First-principles data

[r2SCAN+rVV10] antifluorite dimagnesium carbide: theoretical density = 2.54 g cm⁻³, E_compound − E_competing phases = 153 meV atom⁻¹, cohesive energy (E_coh) = 3.63 eV/atom; vs experiment: density = 2.503 g/cm³ (cubic)
[r2SCAN] Pd3In5 [R-3m]: theoretical density = 8.95 g cm⁻³, E_compound − E_competing phases = 18 meV atom⁻¹, cohesive energy (E_coh) = 3.54 eV/atom, electronic DOS g(E_F) = 0.36 per eV per atom